Computed values

amorphous In-Ga-Zn oxide (In:Ga:Zn = 1:3:6), O atom (bonded to 1 In, 1 Ga and 1 Zn; 3.22 Å from the defect) at interstitial H (charge -1; as H on metal; nearest metals Zn at 1.6 Å, Zn at 1.7 Å, Zn at 2.9 Å, Zn at 3.1 Å and Zn at 3.2 Å) by DFT-r2SCAN (remark: such values missed their lab check; a learned potential made the glass; usually not the lowest form at this charge; includes a lasting rearrangement of the glass) => quadrupole coupling C_Q of ¹⁷O 6.22 MHz, field-gradient asymmetry η 0.63
In-Ga-O in the amorphous phase (In:Ga at. ratio 2:1), O atom (bonded to 4 In; 3.26 Å from the defect) at interstitial H (charge -1; as H on metal; nearest metals In at 1.8 Å, In at 1.9 Å, In at 2.9 Å, In at 3.0 Å and Ga at 3.7 Å) by DFT-r2SCAN (remark: such values missed their lab check; a learned potential made the glass; usually not the lowest form at this charge) => quadrupole coupling C_Q of ¹⁷O 3.38 MHz, field-gradient asymmetry η 0.12
amorphous Ga2O3, O atom (bonded to 3 Ga; 2.50 Å from the defect) at interstitial H (charge -1; as a hydroxyl; nearest metals Ga at 2.3 Å, Ga at 2.5 Å, Ga at 2.7 Å, Ga at 2.8 Å and Ga at 3.0 Å) by HSE06 on r2SCAN geometries (remark: such values missed their lab check; a learned potential made the glass; metals trap two of the electrons; includes a lasting rearrangement of the glass; the sign means little, as η is near 1) => quadrupole coupling C_Q of ¹⁷O -5.46 MHz
amorphous InGaZnO4 of low density (5.24 g/cm³), O atom (bonded to 2 In and 1 Zn; 3.59 Å from the defect) at an O vacancy with one H 2.6 Å away (charge -1; as H on metal; the missing O was bonded to 2 In and 2 Zn; the metals nearest to the vacant site are In at 1.6 Å, In at 2.0 Å, Zn at 2.2 Å, Zn at 2.3 Å and Ga at 3.4 Å) by HSE06 on r2SCAN geometries (remark: such values missed their lab check; a learned potential made the glass; metals trap two of the electrons, and in HSE06 such forms are almost never as stable as charge +1) => quadrupole coupling C_Q of ¹⁷O 5.01 MHz
Ga-Zn-O in the amorphous phase (Ga:Zn at. ratio 2:1), O atom (bonded to 2 Ga and 1 Zn at 1.82 to 2.09 Å), undefected host, quenched structure no. 3 by HSE06 on r2SCAN geometries (remark: such values missed their lab check; a learned potential made the glass) => quadrupole coupling C_Q of ¹⁷O 5.35 MHz
amorphous indium gallium zinc oxide with an atomic ratio of In:Ga:Zn = 2:3:1, O atom (bonded to 1 In and 2 Ga; 3.92 Å from the defect) at interstitial H (charge -1; as H on metal; nearest metals In at 1.9 Å, In at 1.9 Å, In at 2.8 Å, Ga at 3.0 Å and Ga at 3.1 Å) by DFT-r2SCAN (remark: such values missed their lab check; a learned potential made the glass; usually not the lowest form at this charge; includes a lasting rearrangement of the glass) => quadrupole coupling C_Q of ¹⁷O 5.61 MHz, field-gradient asymmetry η 0.07
In-Zn-O in the amorphous phase (In:Zn at. ratio 2:1), O atom (bonded to 4 In; 3.95 Å from the defect) at interstitial H (charge +1; as a hydroxyl; nearest metals In at 2.6 Å, Zn at 2.6 Å, In at 2.7 Å, In at 2.7 Å and In at 3.0 Å) by HSE06 on r2SCAN geometries (remark: such values missed their lab check; a learned potential made the glass; includes a lasting rearrangement of the glass) => quadrupole coupling C_Q of ¹⁷O 2.85 MHz
amorphous indium gallium zinc oxide with an atomic ratio of In:Ga:Zn = 3:2:1, O atom (bonded to 3 In and 1 Zn; 3.20 Å from the defect) at an O vacancy holding one H (charge +1; as H on metal; the missing O was bonded to 1 In, 1 Ga and 2 Zn; nearest metals In at 2.0 Å, Zn at 2.1 Å, Zn at 2.3 Å, Ga at 2.5 Å and In at 3.6 Å) by DFT-r2SCAN (remark: such values missed their lab check; a learned potential made the glass; includes a lasting rearrangement of the glass; the sign means little, as η is near 1) => quadrupole coupling C_Q of ¹⁷O 2.43 MHz, field-gradient asymmetry η 0.94
amorphous indium gallium zinc oxide with an atomic ratio of In:Ga:Zn = 1:1:2, O atom (bonded to 1 In, 1 Ga and 2 Zn; 3.09 Å from the defect) at an O vacancy holding one H (charge +1; as H on metal; the missing O was bonded to 2 In and 2 Zn; nearest metals Zn at 1.7 Å, In at 2.2 Å, In at 2.5 Å, Zn at 2.7 Å and Ga at 3.2 Å) by LAK on r2SCAN geometries (remark: such values missed their lab check; a learned potential made the glass) => quadrupole coupling C_Q of ¹⁷O -2.06 MHz
Ga-Zn-O in the amorphous phase (Ga:Zn at. ratio 1:5), O atom (bonded to 2 Ga and 2 Zn; 2.78 Å from the defect) at an O vacancy holding two H (charge +2; as one H on metal and a hydroxyl; the missing O was bonded to 4 Zn; nearest metals Zn at 1.9 Å, Zn at 2.0 Å, Zn at 2.4 Å, Zn at 2.7 Å and Zn at 3.5 Å) by HSE06 on r2SCAN geometries (remark: such values missed their lab check; a learned potential made the glass) => quadrupole coupling C_Q of ¹⁷O -2.84 MHz
Ga-Zn-O in the amorphous phase (Ga:Zn at. ratio 1:2), O atom (bonded to 2 Ga and 1 Zn; 3.58 Å from the defect) at an O vacancy holding one H (charge +1; as H on metal; the missing O was bonded to 1 Ga and 2 Zn; nearest metals Ga at 1.7 Å, Zn at 1.9 Å, Zn at 3.3 Å, Zn at 3.3 Å and Ga at 3.3 Å) by LAK on r2SCAN geometries (remark: such values missed their lab check; a learned potential made the glass) => quadrupole coupling C_Q of ¹⁷O 4.41 MHz
amorphous indium gallium zinc oxide with an atomic ratio of In:Ga:Zn = 1:4:1, O atom (bonded to 2 Ga and 1 Zn at 1.87 to 1.92 Å), undefected host, quenched structure no. 6 by DFT-r2SCAN (remark: such values missed their lab check; a learned potential made the glass) => quadrupole coupling C_Q of ¹⁷O 6.36 MHz, field-gradient asymmetry η 0.46
amorphous In-Ga-Zn oxide (In:Ga:Zn = 1:2:1), O atom (bonded to 2 In, 1 Ga and 1 Zn; to 2 In and 1 Ga without the defect; 3.93 Å from the defect) at an O vacancy with two H 2.2 and 4.7 Å away (charge +2; as one H on metal and a hydroxyl; the missing O was bonded to 2 In, 1 Ga and 1 Zn; the metals nearest to the vacant site are Zn at 2.0 Å, Ga at 2.1 Å, In at 2.5 Å, In at 2.9 Å and Ga at 3.2 Å) by DFT-r2SCAN (remark: such values missed their lab check; a learned potential made the glass) => quadrupole coupling C_Q of ¹⁷O 3.77 MHz, field-gradient asymmetry η 0.17
amorphous indium gallium zinc oxide with an atomic ratio of In:Ga:Zn = 2:1:2, O atom (bonded to 2 In, 1 Ga and 1 Zn; to 2 In and 1 Ga without the defect; 3.61 Å from the defect) at an O vacancy holding one H (charge -1; as H on metal; the missing O was bonded to 3 In and 1 Zn; nearest metals In at 1.8 Å, In at 2.2 Å, Zn at 2.2 Å, In at 2.3 Å and Zn at 3.7 Å) by LAK on r2SCAN geometries (remark: such values missed their lab check; a learned potential made the glass; it may ionize in a larger cell; metals trap two of the electrons, and in HSE06 such forms are almost never as stable as charge +1) => quadrupole coupling C_Q of ¹⁷O 2.60 MHz
amorphous Ga-Zn oxide (Ga:Zn = 1:1), O atom (bonded to 1 Ga and 3 Zn; 3.76 Å from the defect) at interstitial H (charge -1; as H on metal; nearest metals Zn at 1.7 Å, Zn at 1.7 Å, Ga at 3.1 Å, Ga at 3.2 Å and Ga at 3.4 Å) by HSE06 on r2SCAN geometries (remark: such values missed their lab check; a learned potential made the glass; usually not the lowest form at this charge) => quadrupole coupling C_Q of ¹⁷O -2.66 MHz
Ga-Zn-O in the amorphous phase (Ga:Zn at. ratio 5:1), O atom (bonded to 3 Ga; 2.43 Å from the defect) at interstitial H (charge -1; as H on metal; nearest metals Ga at 1.6 Å, Ga at 2.3 Å, Ga at 2.8 Å, Ga at 2.9 Å and Zn at 3.0 Å) by HSE06 on r2SCAN geometries (remark: such values missed their lab check; a learned potential made the glass; usually not the lowest form at this charge) => quadrupole coupling C_Q of ¹⁷O 5.73 MHz
In-Ga-O in the amorphous phase (In:Ga at. ratio 1:5), O atom (neighbours Ga at 1.87 Å (which has 3 O), Ga at 1.89 Å (5 O), In at 2.03 Å (5 O); 2.7 Å from the defect) at an O vacancy holding two H (charge 0; as two H on metals; the missing O was bonded to 3 Ga; nearest metals Ga at 1.9 Å, Ga at 1.9 Å, Ga at 2.1 Å, Ga at 3.1 Å and Ga at 3.6 Å) by HSE06 on r2SCAN geometries (remark: such values missed their lab check; a learned potential made the glass) => quadrupole coupling C_Q of ¹⁷O 5.02 MHz, field-gradient asymmetry η 0.82
amorphous indium gallium zinc oxide with an atomic ratio of In:Ga:Zn = 3:1:1, O atom (bonded to 2 In and 2 Zn at 1.94 to 2.45 Å), undefected host, quenched structure no. 6 by DFT-r2SCAN (remark: such values missed their lab check; a learned potential made the glass; the sign means little, as η is near 1) => quadrupole coupling C_Q of ¹⁷O -3.68 MHz, field-gradient asymmetry η 0.92
amorphous In-Ga-Zn oxide (In:Ga:Zn = 2:1:3), O atom (bonded to 1 In and 2 Zn; 3.73 Å from the defect) at interstitial H (charge -1; as a hydroxyl; nearest metals Zn at 2.4 Å, Zn at 2.5 Å, Ga at 2.5 Å, In at 2.8 Å and Ga at 3.0 Å) by DFT-r2SCAN (remark: such values missed their lab check; a learned potential made the glass; metals trap two of the electrons, and in HSE06 such forms are almost never as stable as charge +1; includes a lasting rearrangement of the glass) => quadrupole coupling C_Q of ¹⁷O 5.29 MHz, field-gradient asymmetry η 0.21
In-Zn-O in the amorphous phase (In:Zn at. ratio 1:5), O atom (bonded to 1 In and 3 Zn; 2.92 Å from the defect) at an O vacancy holding two H (charge 0; as two H on metals; the missing O was bonded to 2 In and 2 Zn; nearest metals Zn at 1.9 Å, In at 2.2 Å, In at 2.5 Å, Zn at 2.7 Å and Zn at 3.6 Å) by HSE06 on r2SCAN geometries (remark: such values missed their lab check; a learned potential made the glass) => quadrupole coupling C_Q of ¹⁷O 2.05 MHz
In-Zn-O in the amorphous phase (In:Zn at. ratio 1:2), O atom (bonded to 2 In and 2 Zn; 2.58 Å from the defect) at interstitial H (charge -1; as H on metal; nearest metals Zn at 1.7 Å, Zn at 2.0 Å, In at 2.0 Å, In at 2.8 Å and Zn at 3.3 Å) by DFT-r2SCAN (remark: such values missed their lab check; a learned potential made the glass; it may ionize in a larger cell; usually not the lowest form at this charge) => quadrupole coupling C_Q of ¹⁷O -1.65 MHz, field-gradient asymmetry η 0.60
In-Zn-O in the amorphous phase (In:Zn at. ratio 5:1), O atom (bonded to 4 In at 2.08 to 2.33 Å), undefected host, quenched structure no. 4 by DFT-r2SCAN (remark: such values missed their lab check; a learned potential made the glass) => quadrupole coupling C_Q of ¹⁷O 1.93 MHz, field-gradient asymmetry η 0.54
amorphous In-Ga-Zn oxide (In:Ga:Zn = 3:1:2), O atom (neighbours Ga at 1.85 Å (which has 4 O), Zn at 1.96 Å (3 O), In at 2.06 Å (5 O), Zn at 2.43 Å (6 O); 2.9 Å from the defect) at an O vacancy holding two H (charge 0; as two H on metals; the missing O was bonded to 1 In and 2 Zn; nearest metals Zn at 2.0 Å, In at 2.0 Å, Zn at 2.3 Å, In at 3.2 Å and Ga at 3.5 Å) by DFT-r2SCAN (remark: such values missed their lab check; a learned potential made the glass; the sign means little, as η is near 1) => quadrupole coupling C_Q of ¹⁷O 3.35 MHz, field-gradient asymmetry η 0.86
In-Ga-O in the amorphous phase (In:Ga at. ratio 1:2), O atom (bonded to 1 In and 2 Ga; 2.83 Å from the defect) at an O vacancy holding two H (charge 0; as two H on metals; the missing O was bonded to 2 Ga; nearest metals Ga at 1.7 Å, Ga at 1.9 Å, Ga at 2.6 Å, In at 3.4 Å and In at 3.5 Å) by DFT-r2SCAN (remark: such values missed their lab check; a learned potential made the glass; includes a lasting rearrangement of the glass) => quadrupole coupling C_Q of ¹⁷O 4.98 MHz, field-gradient asymmetry η 0.53
amorphous In-Ga-Zn oxide (In:Ga:Zn = 5:1:6), O atom (bonded to 3 In and 1 Zn; 3.20 Å from the defect) at an O vacancy holding one H (charge +1; as H on metal; the missing O was bonded to 4 Zn; nearest metals Zn at 1.9 Å, Zn at 1.9 Å, Zn at 1.9 Å, Zn at 2.2 Å and Ga at 3.4 Å) by LAK on r2SCAN geometries (remark: such values missed their lab check; a learned potential made the glass; the sign means little, as η is near 1) => quadrupole coupling C_Q of ¹⁷O -1.79 MHz